TiO2(001) (anatase, hydroxylated, terminal OH at 4.7 nm⁻²), surface Ti atom (bonded to 6 O; 1.5 Å below the adsorbate-free surface's top heavy atom) beside the adsorbed product of the step O-H* + Ti(OMe)4 → O-Ti(OMe)3* + MeOH, adsorbate coverage of 0.78 per nm² | PBEsol ΔSCF on r²SCAN+rVV10 geometries (remark: its lab check passed, but had no case like this; the real surface's full reconstruction is left out; its calibration, in a metal, may not carry over; the product may have lower forms; less sure, as electrons probably drifted into a level that the hole pulls down; less sure for a transition metal in a compound) | Ti 2p3/2 core ionization energy (relative to the vacuum level of the surface with no adsorbate, calibrated using one experimental peak) 463.06 eV